[DFT-r2SCAN] tetragonal ZrSnO4 [I4_1/a, #88], Sn-119 Moessbauer spectrometry: Sn Mössbauer shift δ (w.r.t. CaSnO3 or SnO2) = 0.33 mm/s, Sn quadrupole splitting = -0.95 mm/s, electric field gradient (EFG) V_zz at tin nuclei = 11.4 ×10²¹ V/m², asymmetry parameter η of the Sn EFG tensor = 0.00
[DFT-r2SCAN] tetragonal VRh4Zn2Sn [P4/mmm, #123], Sn-119 Moessbauer spectrometry: Sn Mössbauer shift δ (w.r.t. CaSnO3 or SnO2) = 1.27 mm/s, Sn quadrupole splitting = 0.00 mm/s, electric field gradient (EFG) V_zz at tin nuclei = -0.029 ×10²¹ V/m², asymmetry parameter η of the Sn EFG tensor = 0.00
[DFT-r2SCAN] BaAu5Sn2 [Immm], 119Sn Mössbauer spectrum: Sn Mössbauer shift δ (w.r.t. CaSnO3 or SnO2) = 1.95 mm/s, Sn quadrupole splitting = -0.95 mm/s, electric field gradient (EFG) V_zz at tin nuclei = 10.5 ×10²¹ V/m², asymmetry parameter η of the Sn EFG tensor = 0.79
[r2SCAN+rVV10] orthorhombic BaAg2SnSe4 [I222, #23], Sn-119 Moessbauer spectrometry: Sn Mössbauer shift δ (w.r.t. CaSnO3 or SnO2) = 1.59 mm/s, Sn quadrupole splitting = 0.08 mm/s, electric field gradient (EFG) V_zz at tin nuclei = -0.85 ×10²¹ V/m², asymmetry parameter η of the Sn EFG tensor = 0.83
[DFT-r2SCAN] trigonal ScHfSnC [P-3m1, #164], Sn-119 Moessbauer spectrometry: Sn Mössbauer shift δ (w.r.t. CaSnO3 or SnO2) = 2.13 mm/s, Sn quadrupole splitting = 2.69 mm/s, electric field gradient (EFG) V_zz at tin nuclei = -32.5 ×10²¹ V/m², asymmetry parameter η of the Sn EFG tensor = 0.00
[DFT-r2SCAN] Y2GaSn [P21/m], 119Sn Mössbauer spectrum: Sn Mössbauer shift δ (w.r.t. CaSnO3 or SnO2) = 1.79 mm/s, Sn quadrupole splitting = 0.78 mm/s, electric field gradient (EFG) V_zz at tin nuclei = -8.92 ×10²¹ V/m², asymmetry parameter η of the Sn EFG tensor = 0.54
[DFT-r2SCAN] orthorhombic La2SnO5 [Pnma, #62], Sn-119 Moessbauer spectrometry: Sn Mössbauer shift δ (w.r.t. CaSnO3 or SnO2) = 0.20 mm/s, Sn quadrupole splitting = 0.62 mm/s, electric field gradient (EFG) V_zz at tin nuclei = -6.60 ×10²¹ V/m², asymmetry parameter η of the Sn EFG tensor = 0.94
[r2SCAN+rVV10] orthorhombic Bi2SnSe4 [Cmcm, #63], Sn-119 Moessbauer spectrometry: Sn Mössbauer shift δ (w.r.t. CaSnO3 or SnO2) = 3.68 mm/s, Sn quadrupole splitting = -1.55 mm/s, electric field gradient (EFG) V_zz at tin nuclei = 18.5 ×10²¹ V/m², asymmetry parameter η of the Sn EFG tensor = 0.21
[r2SCAN+rVV10] monoclinic Sr2PbSnSe4 [P2/m, #10], Sn-119 Moessbauer spectrometry: Sn Mössbauer shift δ (w.r.t. CaSnO3 or SnO2) = 4.02 mm/s, Sn quadrupole splitting = -0.03 mm/s, electric field gradient (EFG) V_zz at tin nuclei = 0.41 ×10²¹ V/m², asymmetry parameter η of the Sn EFG tensor = 0.13
[DFT-r2SCAN] LaScCu2Sn2 [P-3m1], 119Sn Mössbauer spectrum: Sn Mössbauer shift δ (w.r.t. CaSnO3 or SnO2) = 1.69 mm/s, Sn quadrupole splitting = -0.23 mm/s, electric field gradient (EFG) V_zz at tin nuclei = 2.77 ×10²¹ V/m², asymmetry parameter η of the Sn EFG tensor = 0.00
[r2SCAN+rVV10] monoclinic NiSnF4 [C2, #5], Sn-119 Moessbauer spectrometry: Sn Mössbauer shift δ (w.r.t. CaSnO3 or SnO2) = 3.61 mm/s, Sn quadrupole splitting = 1.75 mm/s, electric field gradient (EFG) V_zz at tin nuclei = -20.4 ×10²¹ V/m², asymmetry parameter η of the Sn EFG tensor = 0.49
[r2SCAN+rVV10] monoclinic Ba2SrSnSe4 [P2/m, #10], Sn-119 Moessbauer spectrometry: Sn Mössbauer shift δ (w.r.t. CaSnO3 or SnO2) = 3.98 mm/s, Sn quadrupole splitting = -0.03 mm/s, electric field gradient (EFG) V_zz at tin nuclei = 0.37 ×10²¹ V/m², asymmetry parameter η of the Sn EFG tensor = 0.20